Calculated properties

Formula & System & Theory & Remark & Harmonic wavenumber [cm-1] \\
\hline
OH-terminated α-cristobalite SiO$_2$(101) with 4.9 single Si-OH groups per nm² & band of the rock of CH3 bonded to two Al (the lower in wavenumber of 2 such; one mode per cell) at the reacting site after the step O-SiMe3* + Al2Me6 → O-Al2Me5* + SiMe4 (earlier: SiMe3(NMe2) binds at O-H and loses NMe2 as HNMe2), 1.6 nm² cell & r²SCAN+rVV10 & such values missed their lab check in r2SCAN+rVV10; the product may have lower forms & 813 \\